Compound  Symmetry  Theory  Calculated lowest direct bandgap [eV]  Calculated E_g^SOC [eV]
ye'elimite (Ca4Al6O12(SO4))  I-43m  HSE06  6.56  6.46